{"formula": "Zr2O3", "sg": "P-4m2", "xc": "r2SCAN", "ρλ product [10⁻¹⁶ Ω m²]": 44.5, "resistivity–mean free path product along the most favorable axis [10⁻¹⁶ Ω m²]": 37.5, "ρλ along the worst axis [10⁻¹⁶ Ω m²]": 71.1, "transport spin polarization (negative if minority spins dominate) [%]": 0.00}
{"formula": "platinum digermanide", "sg": "Fm-3m, no. 225", "xc": "r2SCAN", "ρλ product [10⁻¹⁶ Ω m²]": 11.4, "resistivity–mean free path product along the most favorable axis [10⁻¹⁶ Ω m²]": 11.4, "ρλ along the worst axis [10⁻¹⁶ Ω m²]": 11.4, "transport spin polarization (negative if minority spins dominate) [%]": 0.00}